Simulation summary

- alpha-Al₂O₃, Hf–Hf complex (Hf_Al–Hf_Al), charge 0, spin 1, about Ci symmetry, nucleus: O with 2 Al at 1.77 to 1.86 Å and 2 Hf at 2.07 to 2.11 Å, 2.07 Å from the atom with the most spin, mean of 2 alike: PBEsol on HSE06 geometries (remark: the ground state is unsure) isotropic ¹⁷O hyperfine constant A_iso 3.18 MHz, anisotropic part b of the ¹⁷O hyperfine interaction (A∥ = a_iso + 2b) 2.00 MHz, site spin magnetisation (Voronoi-cell integration) 0.111 electrons
- polar orthorhombic HfO₂ (space group Pca2₁), Sc at the Hf position, charge +1, spin 1, about C1 symmetry, nucleus: O with 3 Hf at 2.06 to 2.16 Å, 2.67 Å from the atom with the most spin: DD-PBE0 on HSE06 geometries (remark: a lower, rearranged state exists; the electron may be partly the host's own) isotropic ¹⁷O hyperfine constant A_iso -2.47 MHz, anisotropic part b of the ¹⁷O hyperfine interaction (A∥ = a_iso + 2b) -4.01 MHz, nuclear quadrupole coupling constant of ¹⁷O 1.00 MHz, site spin magnetisation (Voronoi-cell integration) 0.045 electrons
- monoclinic ZrO₂, Ta–Hf complex (Ta_Zr–Hf_Zr), charge 0, spin 1/2, about C1 symmetry, nucleus: O with 1 Ta at 2.12 Å, 1 Hf at 2.16 Å and 2 Zr at 2.26 to 2.28 Å, 2.12 Å from the atom with the most spin: r2SCAN on HSE06 geometries (remark: in a test radical the isotropic part was over 25% off the all-electron value) isotropic ¹⁷O hyperfine constant A_iso -1.39 MHz, anisotropic part b of the ¹⁷O hyperfine interaction (A∥ = a_iso + 2b) -2.48 MHz
- cubic MgO (space group Fm3̄m), Cu at the Mg position, charge 0, spin 1/2, about D4h symmetry, nucleus: O with 5 Mg at 2.06 to 2.10 Å and 1 Cu at 2.16 Å, 2.16 Å from the atom with the most spin, mean of 4 alike: PBEsol on HSE06 geometries isotropic ¹⁷O hyperfine constant A_iso -8.47 MHz, anisotropic part b of the ¹⁷O hyperfine interaction (A∥ = a_iso + 2b) -6.27 MHz, nuclear quadrupole coupling constant of ¹⁷O -1.28 MHz, site spin magnetisation (Voronoi-cell integration) 0.034 electrons
- beta-Ga₂O₃ (space group C2/m), Ag at the Ga position, charge -1, spin 1/2, on the Ga site with 6 O at a mean 2.00 Å, about C1 symmetry, nucleus: O with 2 Ga at 1.80 Å and 1 Ag at 2.08 Å, 2.08 Å from the atom with the most spin: DD-PBE0 on HSE06 geometries isotropic ¹⁷O hyperfine constant A_iso -80.0 MHz, anisotropic part b of the ¹⁷O hyperfine interaction (A∥ = a_iso + 2b) -15.7 MHz, nuclear quadrupole coupling constant of ¹⁷O 7.08 MHz, site spin magnetisation (Voronoi-cell integration) 0.095 electrons
- ordered Hf₀.₅Zr₀.₅O₂ (space group Pc), N–Al complex (N_O–Al_Hf), polar orthorhombic phase, Hf and Zr in alternate (001) planes, charge -1, spin 1/2, on the O site with 2 Hf and 1 Zr at a mean 2.11 Å, about C1 symmetry, nucleus: O with 2 Zr at 2.04 to 2.14 Å and 1 Hf at 2.13 Å, 2.89 Å from the atom with the most spin: HSE06 (remark: this charge is never the stable one) isotropic ¹⁷O hyperfine constant A_iso -7.74 MHz, anisotropic part b of the ¹⁷O hyperfine interaction (A∥ = a_iso + 2b) -3.26 MHz, nuclear quadrupole coupling constant of ¹⁷O 1.78 MHz, EFG asymmetry parameter η 0.87, site spin magnetisation (Voronoi-cell integration) 0.018 electrons, atomic s spin population ρ_s (PAW sphere) 0.001 electrons
- wurtzite ZnO (space group P63mc), Rh on Zn's site, charge 0, spin 3/2, about C3v symmetry, nucleus: O with 4 Zn at 1.96 to 1.98 Å, 4.99 Å from the atom with the most spin, mean of 3 alike: DD-PBE0 on HSE06 geometries isotropic ¹⁷O hyperfine constant A_iso -0.86 MHz, anisotropic part b of the ¹⁷O hyperfine interaction (A∥ = a_iso + 2b) -0.20 MHz, nuclear quadrupole coupling constant of ¹⁷O 0.25 MHz, site spin magnetisation (Voronoi-cell integration) 0.002 electrons
- tetragonal HfSiO₄ (space group I4₁/amd), Co at the Hf position, charge +1, spin 3, about C1 symmetry, nucleus: O with 1 Si at 1.62 Å, 1 Co at 2.03 Å and 1 Hf at 2.11 Å, 2.03 Å from the atom with the most spin: PBEsol on HSE06 geometries (remark: a lower, rearranged state exists; the ground state is unsure) isotropic ¹⁷O hyperfine constant A_iso -8.51 MHz, anisotropic part b of the ¹⁷O hyperfine interaction (A∥ = a_iso + 2b) -4.54 MHz, nuclear quadrupole coupling constant of ¹⁷O 3.34 MHz, site spin magnetisation (Voronoi-cell integration) 0.200 electrons
- alpha-quartz GeO₂, vacancy–F complex (Va_O–F_O), charge 0, spin 1/2, about C1 symmetry, nucleus: O with 2 Ge at 1.74 to 1.78 Å, 4.13 Å from the atom with the most spin: DD-PBE0 on HSE06 geometries (remark: this charge is never the stable one) isotropic ¹⁷O hyperfine constant A_iso -59.8 MHz, anisotropic part b of the ¹⁷O hyperfine interaction (A∥ = a_iso + 2b) -12.1 MHz, nuclear quadrupole coupling constant of ¹⁷O -7.23 MHz, site spin magnetisation (Voronoi-cell integration) 0.069 electrons